{"compound": "zinc-blende GaAs", "system": "O(As) defect, charge -1, O relaxed off the site, no free-carrier scattering", "method": "PBEsol (partly with r²SCAN force constants) + T-matrix and Boltzmann transport", "remark": "the same calculation in r2SCAN missed its lab check on dopants that give free carriers; the defect's scattering is probably a little low; from a small supercell, whose images affect the defect strongly; rough, as an atom is too loosely held to be harmonic", "lattice heat conductivity for 1 × 10¹⁷ defects per cubic centimetre at room temperature [W/m-K]": 35.7, "lattice thermal conductivity κ_L (300 K, 1e18 defects/cm³) [W/m-K]": 34.1, "lattice heat conductivity for 1 × 10¹⁹ defects per cubic centimeter at room temperature [W/m-K]": 27.2, "κ_L at room temperature with 1 × 10²⁰ defects/cm³ [W/m-K]": 11.5, "phonon heat conductivity for 1 × 10²¹ defects per cubic centimeter at room temperature [W/m-K]": 2.34}
{"compound": "β-SiC", "system": "Co(Si) defect, charge +1, no free-carrier scattering, 1e20 defects/cm³", "method": "r²SCAN + T-matrix and Boltzmann transport", "remark": "this method missed its lab check on dopants that give free carriers; the defect's scattering is probably a little low; may not be converged in the phonon mesh", "lattice thermal conductivity κ_L at room temperature including only the force-constant perturbation of the defect [W/m-K]": 391}
{"compound": "periclase (MgO)", "system": "Co(Mg) defect, charge +1, no free-carrier scattering, 1e20 defects/cm³", "method": "HSE06 (partly with r²SCAN force constants) + T-matrix and Boltzmann transport", "remark": "the same calculation in r2SCAN missed its lab check on dopants that give free carriers; the defect's scattering is probably a little low", "lattice thermal conductivity κ_L at room temperature including only the force-constant perturbation of the defect [W/m-K]": 49.2}
{"compound": "wurtzite AlN", "space_group": "P63mc", "system": "interstitial P, charge -1, no free-carrier scattering, 1e20 defects/cm³", "method": "PBEsol (partly with r²SCAN force constants) + T-matrix and Boltzmann transport", "remark": "the same calculation in r2SCAN missed its lab check on dopants that give free carriers; the defect's scattering is probably a little low", "κ_L (⊥ c, 300 K) [W/m-K]": 79.2, "lattice thermal conductivity along the c axis at room temperature [W/m-K]": 85.1}
{"compound": "C", "space_group": "Fd-3m", "system": "Er on C's site, charge -1, no free-carrier scattering", "method": "PBEsol (partly with r²SCAN force constants) + T-matrix and Boltzmann transport", "remark": "the same calculation in r2SCAN missed its lab check on dopants that give free carriers; from a small supercell, whose images affect the defect strongly", "lattice heat conductivity for 1 × 10¹⁷ defects per cubic centimetre at room temperature [W/m-K]": 2280, "lattice thermal conductivity κ_L (300 K, 1e18 defects/cm³) [W/m-K]": 2090, "lattice heat conductivity for 1 × 10¹⁹ defects per cubic centimeter at room temperature [W/m-K]": 1350, "κ_L at room temperature with 1 × 10²⁰ defects/cm³ [W/m-K]": 364, "phonon heat conductivity for 1 × 10²¹ defects per cubic centimeter at room temperature [W/m-K]": 59.6}
{"compound": "cubic InP", "space_group": "F-43m, No. 216", "system": "vanadium dopant on an In site, neutral, 2 unpaired electrons, 1e20 defects/cm³", "method": "HSE06 (partly with r²SCAN force constants) + T-matrix and Boltzmann transport", "remark": "the same calculation in r2SCAN missed its lab check; leaves out scattering by the defect's spin or reorientation", "κ_lat at room temperature with the defects modeled as pure mass disorder [W/m-K]": 44.7, "lattice thermal conductivity κ_L at room temperature including only the force-constant perturbation of the defect [W/m-K]": 50.9}
{"compound": "monoclinic HfO2", "space_group": "P2_1/c, No. 14", "system": "Be(Hf) defect, charge -2, Be relaxed off the site, like an interstitial beside a vacancy, no free-carrier scattering, 1e20 defects/cm³, averaged over directions", "method": "r²SCAN + T-matrix and Boltzmann transport", "remark": "this method missed its lab check on dopants that give free carriers; the host's anharmonic force constants fit less well than usual", "κ_lat at room temperature with the defects modeled as pure mass disorder [W/m-K]": 12.2}
{"compound": "B4 ZnO", "system": "Zr(Zn) defect, charge +2, no free-carrier scattering, averaged over directions", "method": "r²SCAN + T-matrix and Boltzmann transport", "remark": "this method missed its lab check on dopants that give free carriers; the defect's scattering is probably a little low; the change in the bonds probably reaches beyond the atoms calculated", "lattice heat conductivity for 1 × 10¹⁷ defects per cubic centimetre at room temperature [W/m-K]": 48.0, "lattice thermal conductivity κ_L (300 K, 1e18 defects/cm³) [W/m-K]": 47.2, "lattice heat conductivity for 1 × 10¹⁹ defects per cubic centimeter at room temperature [W/m-K]": 42.9, "κ_L at room temperature with 1 × 10²⁰ defects/cm³ [W/m-K]": 29.2, "phonon heat conductivity for 1 × 10²¹ defects per cubic centimeter at room temperature [W/m-K]": 11.8}